Computed values

With r²SCAN+rVV10, we obtain for a single Al adatom on W(100) (remark: the slab's magnetism may be an artefact) a nearest-neighbor W distance at the saddle point of the minimum-barrier hop of 2.58 Å, a z$_{TS}$ − z$_{top}$(clean) for the lowest-barrier hop of 1.84 Å, a q$_{Bader}$ at the saddle point of the easiest hop of 0.63 e and an adatom local spin magnetic moment, magnitude, by Hirshfeld analysis at the saddle of the minimum-barrier hop of 0.00 μ_B.
Calculations on B adatom on bare WC(0001), W-terminated with r²SCAN+rVV10 yield a nearest-neighbor W distance at the saddle point of the minimum-barrier hop of 2.13 Å, a z$_{TS}$ − z$_{top}$(clean) for the lowest-barrier hop of 1.32 Å, a q$_{Bader}$ at the saddle point of the easiest hop of -0.90 e and an adatom local spin magnetic moment, magnitude, by Hirshfeld analysis at the saddle of the minimum-barrier hop of 0.00 μ_B.